Calculated properties

* SbH (antimony monohydride) (space group C2/m): r2SCAN+rVV10 shifted to the HSE06 gap refractive index at long wavelengths 2.78, electronic permittivity 7.74, refractive index at 589 nm 3.38, birefringence at long wavelengths 0.763, birefringence at 589 nm 1.353, onset of direct absorption at 1 per μm 2.36 eV
* K5SnAs3 (space group P21/c): r2SCAN+rVV10 shifted to the HSE06 gap refractive index at long wavelengths 2.61, electronic permittivity 6.79, refractive index at 589 nm 3.17, birefringence at long wavelengths 0.090, birefringence at 589 nm 0.597, onset of direct absorption at 1 per μm 1.42 eV
* C$_7$H$_6$ClN$_5$Zn (space group P2$_1$/c): r2SCAN+rVV10 shifted to the HSE06 gap refractive index at long wavelengths 1.71, electronic permittivity 2.94, refractive index at 589 nm 1.75, birefringence at long wavelengths 0.157, birefringence at 589 nm 0.169, Abbe number 32
* NiCeRbS$_3$ (space group Cmcm): r2SCAN+rVV10 shifted to the HSE06 gap refractive index at long wavelengths 2.63, electronic permittivity 6.93, refractive index at 589 nm 3.13, birefringence at long wavelengths 0.636, birefringence at 589 nm 1.214, onset of direct absorption at 1 per μm 1.66 eV
* PuCa$_2$O$_5$ (space group C2/c): r2SCAN shifted to the HSE06 gap refractive index at long wavelengths 1.97, electronic permittivity 3.89, refractive index at 589 nm 2.03, birefringence at long wavelengths 0.130, birefringence at 589 nm 0.131, Abbe number 23
* AgGeO$_3$ (space group Pmma): r2SCAN+rVV10 shifted to the HSE06 gap refractive index at long wavelengths 2.35, electronic permittivity 5.53, refractive index at 589 nm 3.37, birefringence at long wavelengths 0.796, birefringence at 589 nm 2.472, onset of direct absorption at 1 per μm 2.27 eV
* CaMn$_2$P$_4$O$_{14}$ (space group P1): r2SCAN+U shifted to the HSE06 gap refractive index at long wavelengths 1.63, electronic permittivity 2.67, refractive index at 589 nm 1.66, birefringence at long wavelengths 0.122, birefringence at 589 nm 0.146, Abbe number 27
* Fe$_2$LiCsI$_8$ (space group P-3): r2SCAN+U+rVV10 shifted to the HSE06 gap refractive index at long wavelengths 2.16, electronic permittivity 4.69, refractive index at 589 nm 2.50, birefringence at long wavelengths 0.015, birefringence at 589 nm 0.026, onset of direct absorption at 1 per μm 2.34 eV
* Mn$_4$CaO$_8$ (space group P-1): r2SCAN+U shifted to the HSE06 gap refractive index at long wavelengths 2.13, electronic permittivity 4.52, refractive index at 589 nm 2.23, birefringence at long wavelengths 0.383, birefringence at 589 nm 0.467, onset of direct absorption at 1 per μm 2.78 eV
* NpSr$_2$O$_4$ (space group Pbam): r2SCAN shifted to the HSE06 gap refractive index at long wavelengths 1.93, electronic permittivity 3.72, refractive index at 589 nm 1.98, birefringence at long wavelengths 0.117, birefringence at 589 nm 0.163, Abbe number 22
* Ag$_2$BaGeS$_4$ (space group I-42m): r2SCAN shifted to the HSE06 gap refractive index at long wavelengths 2.41, electronic permittivity 5.79, refractive index at 589 nm 2.56, birefringence at long wavelengths 0.174, birefringence at 589 nm 0.214, onset of direct absorption at 1 per μm 2.90 eV
* SnB$_2$S$_4$ (space group Cccm): r2SCAN shifted to the HSE06 gap refractive index at long wavelengths 2.74, electronic permittivity 7.50, refractive index at 589 nm 2.99, birefringence at long wavelengths 0.109, birefringence at 589 nm 0.188, onset of direct absorption at 1 per μm 2.87 eV
* SnSeS (space group Pmn2$_1$): r2SCAN+rVV10 shifted to the HSE06 gap refractive index at long wavelengths 2.84, electronic permittivity 8.09, refractive index at 589 nm 3.23, birefringence at long wavelengths 0.096, birefringence at 589 nm 0.036, onset of direct absorption at 1 per μm 2.01 eV
* C$_{10}$H$_{11}$N$_3$OS (space group P-1): r2SCAN+rVV10 shifted to the HSE06 gap refractive index at long wavelengths 1.79, electronic permittivity 3.20, refractive index at 589 nm 1.84, birefringence at long wavelengths 0.438, birefringence at 589 nm 0.502, Abbe number 20
* Y$_2$DyK$_3$S$_6$ (space group C2/m): r2SCAN+rVV10 shifted to the HSE06 gap refractive index at long wavelengths 2.15, electronic permittivity 4.61, refractive index at 589 nm 2.24, birefringence at long wavelengths 0.096, birefringence at 589 nm 0.121, Abbe number 16
* MnLaBa$_2$Se$_5$ (space group Cmc2$_1$): r2SCAN+rVV10 shifted to the HSE06 gap refractive index at long wavelengths 3.05, electronic permittivity 9.28, refractive index at 589 nm 2.02, birefringence at long wavelengths 0.142, birefringence at 589 nm 0.449, onset of direct absorption at 1 per μm 0.77 eV
* NiBa$_2$H$_6$ (space group Cmce): r2SCAN shifted to the HSE06 gap refractive index at long wavelengths 2.21, electronic permittivity 4.89, refractive index at 589 nm 2.48, birefringence at long wavelengths 0.265, birefringence at 589 nm 0.546, onset of direct absorption at 1 per μm 2.70 eV
* C$_{10}$H$_{14}$CoN$_8$O$_2$ (space group P-1): r2SCAN+rVV10 shifted to the HSE06 gap refractive index at long wavelengths 1.64, electronic permittivity 2.69, refractive index at 589 nm 1.66, birefringence at long wavelengths 0.248, birefringence at 589 nm 0.264, Abbe number 49
* K$_2$TeCl$_4$ (space group I4/mmm): r2SCAN+rVV10 shifted to the HSE06 gap refractive index at long wavelengths 1.88, electronic permittivity 3.53, refractive index at 589 nm 1.95, birefringence at long wavelengths 0.367, birefringence at 589 nm 0.426, Abbe number 17
* BaSi$_2$O$_2$N$_2$ (space group Cmc2$_1$): r2SCAN shifted to the HSE06 gap refractive index at long wavelengths 1.86, electronic permittivity 3.44, refractive index at 589 nm 1.88, birefringence at long wavelengths 0.034, birefringence at 589 nm 0.035, Abbe number 53
* Pt$_2$La$_2$O$_7$ (space group Fd-3m): r2SCAN shifted to the HSE06 gap refractive index at long wavelengths 2.43, electronic permittivity 5.92, refractive index at 589 nm 2.56, onset of direct absorption at 1 per μm 3.01 eV, calculated onset above band gap 0.50 eV, onset of direct absorption at 10 per μm 3.86 eV
* Rb$_2$CsAs (space group P6$_3$/mmc): r2SCAN+rVV10 shifted to the HSE06 gap refractive index at long wavelengths 2.68, electronic permittivity 7.19, refractive index at 589 nm 2.56, birefringence at long wavelengths 0.276, birefringence at 589 nm 0.622, onset of direct absorption at 1 per μm 0.54 eV
* CaGeBr$_4$ (space group C2/m): r2SCAN+rVV10 shifted to the HSE06 gap refractive index at long wavelengths 2.10, electronic permittivity 4.41, refractive index at 589 nm 2.19, birefringence at long wavelengths 0.083, birefringence at 589 nm 0.099, Abbe number 16
* K$_2$SiTe$_3$O$_{12}$ (space group R-3m): r2SCAN shifted to the HSE06 gap refractive index at long wavelengths 1.81, electronic permittivity 3.29, refractive index at 589 nm 1.85, birefringence at long wavelengths 0.070, birefringence at 589 nm 0.076, Abbe number 31